| Crystal | Space group | Functional | Result |
|---|---|---|---|
| barentsite (Na7Al(CO3)2(HCO3)2F4) | - | r²SCAN shifted to the HSE06 gap | onset of direct absorption at 1 per μm 7.96 eV; theoretical onset above band gap 0.95 eV; onset of direct absorption at 10 per μm 8.58 eV; direct absorption at 589 nm 0.00 per μm; efficiency of an ideal solar cell 0.5 μm thick by direct absorption 0.0 % |
| Al3Ir2La | P6/mmm | r2SCAN | nearest neighbours (Ir–Al) 2.60 Å; nearest neighbours (La–Ir) 3.19 Å |
| Ba5Sb2AsO | Cmc2_1 | r²SCAN+rVV10 shifted to the HSE06 gap | refractive index at 589 nm (along a) 3.40; refractive index at 589 nm (along b) 3.25; refractive index at 589 nm (along c) 2.87 |
| Ta8Nb2Al | P-1 | r2SCAN | formation energy 0.0 eV per atom |